Simulation summary

| compound | system | method | remark | bond-breaking enthalpy at 298 K [kJ/mol] |
|---|---|---|---|---|
| the gas-phase reaction AuMe(CNMe) → AuMe + CNMe | CNMe: methyl isocyanide | ωB97M(2)//PBE0-D3(BJ) | this method missed its lab check | 177.3 |